Boltzmann equation in r2SCAN+rVV10 run on CdLi2S4Sn (Pmn21) finished: Wigner coherence term as a fraction of the total lattice thermal conductivity at 300 K (r2SCAN, Boltzmann transport) = 2.05 %, r2SCAN+rVV10 anisotropy ratio (max/min) of the lattice thermal conductivity at 300 K = 2.38, κ_lat along the lowest-conductivity axis (T = 300 K, r2SCAN+rVV10) = 3.13 W/m-K, mean relative phonon linewidth at 300 K (dispersion-corrected r2SCAN) = 1.3 %, mean κ_lat at T = 300 K obtained by solving the phonon Boltzmann equation with r2SCAN force constants = 5.31 W/m-K
Boltzmann equation in r2SCAN run on Cd3STe2 (P3m1) finished: Wigner coherence term as a fraction of the total lattice thermal conductivity at 300 K (r2SCAN, Boltzmann transport) = 2.29 %, max-to-min anisotropy ratio of the phonon thermal conductivity at 300 K from r²SCAN BTE calculations = 1.04, worst-direction phonon thermal conductivity k_ph at 300 K (Boltzmann transport, r2SCAN) = 3.52 W/m-K, mean relative phonon linewidth at 300 K (BTE, r2SCAN) = 2.97 %, directionally averaged lattice contribution to the thermal conductivity at 300 K (DFT, r2SCAN) = 3.61 W/m-K
Boltzmann equation in r2SCAN run on AuScO2 (P63/mmc) finished: Wigner coherence term as a fraction of the total lattice thermal conductivity at 300 K (r2SCAN, Boltzmann transport) = 1.03 %, max-to-min anisotropy ratio of the phonon thermal conductivity at 300 K from r²SCAN BTE calculations = 1.63, worst-direction phonon thermal conductivity k_ph at 300 K (Boltzmann transport, r2SCAN) = 15.30 W/m-K, mean relative phonon linewidth at 300 K (BTE, r2SCAN) = 1.46 %, directionally averaged lattice contribution to the thermal conductivity at 300 K (DFT, r2SCAN) = 18.5 W/m-K
Boltzmann equation in r2SCAN+rVV10 run on ordered Mg0.75Hg0.25Te (P-43m) finished: Wigner coherence term as a fraction of the total lattice thermal conductivity at 300 K (r2SCAN, Boltzmann transport) = 3.84 %, max-to-min anisotropy ratio of the phonon thermal conductivity at 300 K from r²SCAN BTE calculations = 1.00, worst-direction phonon thermal conductivity k_ph at 300 K (Boltzmann transport, r2SCAN) = 2.26 W/m-K, mean relative phonon linewidth at 300 K (BTE, r2SCAN) = 1.91 %, r²SCAN+rVV10 κ_l,avg at T = 300 K = 2.3 W/m-K